Compound, Space group, System, Theory, Remark, Result
Y3Ir2Zn, P4/mmm, -, DFT-r2SCAN, doubtful, density of states within about 0.2 eV of the Fermi level 0.524 states/eV per atom
HfCu3, Pm-3m, -, DFT-HSE06, -, density of states within about 0.2 eV of the Fermi level 0.735 states/eV per atom; mean Fermi velocity 4.429 10⁵ m/s
B2 nickel monoaluminide, -, -2% uniaxial strain along [110], DFT-r2SCAN, -, "density of states within about 0.2 eV of the Fermi level 0.404 states/eV per atom; mean Fermi velocity 7.122 10⁵ m/s; energy relative to the unstrained cell 4.022 meV/atom; uniaxial stress, positive in tension -5.280 GPa"
AuSb, Cmcm, -, DFT (LDA), -, density of states within about 0.2 eV of the Fermi level 0.367 states/eV per atom; mean Fermi velocity 8.412 10⁵ m/s